scalar-relativistic MP2 run on isolated neutral F–Bi diatomic system, lowest electronic state found, relative to the separated-atom limit (remark: not checked against measurements) finished: interatomic potential at 0.8 Å = 236.4 eV
harmonic transition-state theory on r2SCAN+rVV10//rev-vdW-DF2 run on RuF₂(a) → RuF(a) + F(a) on the Ru(0001) facet (remark: the same calculation in rev-vdW-DF2 missed its lab check on barriers) finished: base-10 logarithm of the forward reaction rate constant in s⁻¹ at 200 °C = 11.1, base-10 logarithm of the forward reaction rate constant in s⁻¹ at 300 °C = 11.5, base-10 logarithm of the forward reaction rate constant in s⁻¹ at 400 °C = 11.7, log10 of the reverse rate constant in s⁻¹ at 300 °C, per site at unit coverages = 7.6
transition-state theory on optB88-vdW//r2SCAN+rVV10 run on bare TiN(100), MoCl5 adsorbed on a full inhibitor layer of methanethiol (bound by MeSH → CH3S* + ½ H2; 6.2 per nm²), less one molecule per cell,, 1.78 nm² cell, gas at 10 Pa (remark: not checked against measurements; it binds more strongly between the inhibitors; its electronic state is in doubt; the adsorbed precursor is ionized, so this holds only at about one per cell; with estimated vibrations) finished: lg θeq for molecular adsorption at 400 °C, with no reactions considered = -3.7
RPBE run on C15 HfMo₂ (remark: not checked against measurements) finished: ρ₀ × λ, isotropic constant electron mean free path = 12.2 ×10⁻¹⁶ Ω m²
DFT-r2SCAN run on Ru substituting for Rh at the Σ5 (310)[001] symmetric tilt grain boundary in CsCl-type RhAl, substituting on the most compressed Rh site, one solute atom per 0.84 nm² (remark: not checked against measurements) finished: E_seg relative to a substitutional site in bulk RhAl (negative if bound) = 0.16 eV
r2SCAN with HSE06 band edges run on ZnInGaO₄ (R3m, No. 160), point defect Gd_In, each chemical potential set to the energy per atom of the pure element (remark: the guest's 4f shell is frozen; not checked against measurements) finished: midgap formation energy = -4.22 eV, lowest-formation-energy charge state at midgap = 0.00 e
r2SCAN-D4//ωB97X-D3(BJ) run on gas-phase oxidative addition MoCp2 + SiH2Cl2 → MoH(SiHCl2)Cp2 (remark: the same calculation in ωB97M-V missed its lab check on transition metals' reaction enthalpies) finished: molar reaction enthalpy ΔrH at T = 298 K = -180.2 kJ mol⁻¹
r2SCAN+rVV10//rev-vdW-DF2 run on surface step CH₂C(O)CHC(CH)O* + O* → CH₂C(O)CHC(C)O* + OH* on the (321) face of molybdenum (remark: the same calculation in rev-vdW-DF2 missed its lab check) finished: reaction barrier referenced to the separately adsorbed reactants = 1.27 eV